Computed values

| formula | space group | case | functional | remark | result |
|---|---|---|---|---|---|
| o-HfO₂ | Pca2₁ | Ti_Hf–C_O complex, most stable configuration of each charge state | HSE | the pair may not be bound; its two charges lie on unlike sites or axes; not checked against measurements | (2-/3-) defect level above the top of the valence band 4.96 eV; dε(-2/-3)/dP, referenced to the VBM 40 meV/GPa; d(E_C − E_T)/dp, -2/-3 level -32 meV/GPa |
| 4H-SiC | - | S_Si defect, quasi-cubic Si site, spin moment 0 μB in charge state +2 and 1 μB in charge state +1 | r²SCAN | the same atoms are lower as another defect; this method missed its lab check | (2+/+) defect level above the top of the valence band 1.59 eV; (2+/+) defect level below the bottom of the conduction band 1.02 eV |
| rutile TiO2 | P42/mnm | Cl on O's site | r2SCAN with HSE06 band edges + a polaron self-interaction correction | the host's gap is unsure; this method missed its lab check | (+/0) defect level above the top of the valence band 3.29 eV; (+/0) defect level below the bottom of the conduction band 0.09 eV |
| beta-Si₃N₄ | - | Y_Si defect | r2SCAN with HSE06 band edges | less sure for a partly filled d or f shell; the host's gap may be too narrow; this method missed its lab check | (0/-) defect level above the top of the valence band 1.11 eV; (0/-) defect level below the bottom of the conduction band 4.65 eV |
| single S-for-W substitution in a freestanding 2H-WS₂ monolayer strained in plane to ε_xx = ε_yy = +2% | - | - | r2SCAN+rVV10 with spin–orbit coupling | such values missed their lab check | (+/0) defect level above the top of the valence band -0.17 eV; (+/0) defect level below the bottom of the conduction band 1.59 eV; (+1/0) charge transition level relative to the vacuum level -5.96 eV; (0/-) defect level above the top of the valence band 1.29 eV; (0/-) defect level below the bottom of the conduction band 0.14 eV; (0/-1) charge transition level relative to the vacuum level -4.50 eV |
| α-Al₂O₃ | - | Sb_Al defect, net spin moment: 1 μB for charge -3, 0 μB for charge -4, metastable defect configuration for charge -4 | r²SCAN | one charge is never the lowest (negative U); an unsure charge correction; one charge would lose its carrier to a band; this method missed its lab check | (3-/4-) defect level above the top of the valence band 7.20 eV; (3-/4-) defect level below the bottom of the conduction band -0.05 eV |
| monoclinic ZrO2 | P21/c | C on O's site next to a vacancy of O, in its lowest form at each charge | r²SCAN | its two charges lie on unlike sites or axes; not checked against measurements | (-/2-) defect level above the top of the valence band 4.00 eV; dε(-1/-2)/dP, referenced to the VBM 8 meV/GPa; d(E_C − E_T)/dp, -1/-2 level -8 meV/GPa |
| La-for-Mo substitution in a freestanding 2H-phase MoS₂ monolayer | - | - | HSE | such values missed their lab check | (0/-) defect level above the top of the valence band 1.11 eV; (0/-) defect level below the bottom of the conduction band 1.12 eV; (0/-1) charge transition level relative to the vacuum level -5.27 eV; (-/2-) defect level above the top of the valence band 2.02 eV; (-/2-) defect level below the bottom of the conduction band 0.21 eV; (-1/-2) charge transition level relative to the vacuum level -4.36 eV |
| AlSb | F-43m | La on Al's site | G₀W₀@r2SCAN + r2SCAN+rVV10 relaxation energies | spin-orbit coupling matters here, and is left out; less sure for a partly filled d or f shell; a charge may not be stable; not converged with the cell's size; not checked against measurements | (+/0) defect level above the top of the valence band -0.09 eV |
| Sb-for-W substitution in a freestanding 2H-phase WSe₂ monolayer | - | - | dielectric-dependent range-separated hybrid r2SCAN | a charge is only barely stable; such values missed their lab check | (-/2-) defect level above the top of the valence band 2.52 eV; (-/2-) defect level below the bottom of the conduction band 0.05 eV; (-1/-2) charge transition level relative to the vacuum level -3.24 eV |
| V_Mo in free-standing monolayer 2H-MoTe₂ | - | - | r2SCAN+rVV10 with spin–orbit coupling | such values missed their lab check | (+/0) defect level above the top of the valence band 0.02 eV; (+/0) defect level below the bottom of the conduction band 1.02 eV; (+1/0) charge transition level relative to the vacuum level -4.93 eV; (0/-) defect level above the top of the valence band 0.62 eV; (0/-) defect level below the bottom of the conduction band 0.41 eV; (0/-1) charge transition level relative to the vacuum level -4.32 eV |
| diamond cubic Si | Fd-3m | La on Si's site | r2SCAN with HSE06 band edges | not converged with the cell's size; less sure for a partly filled d or f shell; a charge may not be stable; this method missed its lab check | (+/0) defect level above the top of the valence band 0.60 eV; (+/0) defect level below the bottom of the conduction band 0.54 eV; (0/-) defect level above the top of the valence band 0.83 eV; (0/-) defect level below the bottom of the conduction band 0.31 eV |
| wurtzite AlN | - | Vac_N–Si_Al complex, most stable configuration of each charge state | DD-r2SCAN | not checked against measurements | (0/-) defect level above the top of the valence band 5.27 eV; dε(0/-1)/dP, referenced to the VBM 8 meV/GPa; d(E_C − E_T)/dp, 0/-1 level 36 meV/GPa |
| beta-Ga2O3 | C2/m | Cr on Ga's site, in its lowest form at each charge | DD-r2SCAN | not checked against measurements | (+/0) defect level above the top of the valence band 1.53 eV; dε(+1/0)/dP, referenced to the VBM 15 meV/GPa; d(E_C − E_T)/dp, +1/0 level 30 meV/GPa |